Formula, Symmetry, System, Method, Remark, Result, measured
triclinic C18H16Cl2N4Pd, P-1, under 2 GPa, DD-r2SCANH, -, calculated band gap 5.36 eV, -
hexagonal SrAgIn, P-62m, -, r2SCAN, -, density of states within about 0.2 eV of the Fermi level 0.579 states/eV per atom; shear modulus (Hill average) 22.08 GPa; Young's modulus (Hill average) 56.56 GPa; elastic constant C11 67.30 GPa; elastic constant C12 26.89 GPa; elastic constant C13 32.52 GPa, -
Ga2AlPAs2, P3m1, -, r2SCAN, -, electron effective mass 0.16 electron masses, -
rhombohedral AuAg, R-3m, -, RPA@r2SCAN, -, energy relative to the I41/amd structure 18.64 meV/atom, -
orthorhombic FePt3Ni2, Cmmm, -, LDA, -, magnetic moment 0.89 μB per atom, -
trigonal Sc3As2Se, P-3m1, same cell size and shape as Sc3As2S, PBEsol, -, density of states within about 0.2 eV of the Fermi level 0.273 states/eV per atom; shear modulus (Hill average) 65.60 GPa; Young's modulus (Hill average) 163.9 GPa; elastic constant C11 191.9 GPa; elastic constant C12 57.70 GPa; elastic constant C13 78.94 GPa, -
hexagonal PtCo3Ge2, P-6m2, -, PBEsol, -, magnetic moment 0.22 μB per atom, -
monoclinic C6H18Si2S, C2/c, -, rVV10, -, formation energy -0.29 eV per atom, -
orthorhombic TiTaCu5Pt, Pmm2, -, PET-OMat-S (machine-learned potential), -, volume 13.9 Å³ per atom, -
monoclinic Cr3W6Ta2, C2/m, -, PBEsol, -, calculated band gap 0.00 eV, -
orthorhombic Ba3SiSe, Imma, -, TM, doubtful: it includes the strain energy of another functional's geometry, formation energy -0.91 eV per atom, -
Pb4SnS5, R-3m, -, vdW-DF-C09, -, formation energy -0.74 eV per atom, -
monoclinic NbPtAg3Pd, C2/m, -, HSEsol, doubtful: it includes the strain energy of another functional's geometry, energy relative to the Pm order 12.37 meV/atom, -
CaCr2O5, P21/m, -, PBEsol, not the ground state, density 3.887 g/cm³; mean distance to the nearest neighbour 1.835 Å; lattice constant a 4.766 Å; lattice constant b 3.554 Å; lattice constant c 11.30 Å; β of the conventional cell 90.29 °, -
CmCl3, P63/m, +3.6% shear strain between [11-20] and [1-100], r2SCAN, -, largest spin moment on one atom 6.773 μB; energy relative to the unstrained cell 1.713 meV/atom; shear stress 0.604 GPa, -
D022 ZrAl3, I4/mmm, -, r2SCAN, -, density of states within about 0.2 eV of the Fermi level 0.320 states/eV per atom; mean Fermi velocity 6.405 10⁵ m/s; shear modulus (Hill average) 90.93 GPa; Young's modulus (Hill average) 213.9 GPa; elastic constant C11 200.4 GPa; elastic constant C12 91.97 GPa, ZrAl3 (phase not stated): Young's modulus = 196 GPa (phase of the measured sample not explicitly stated)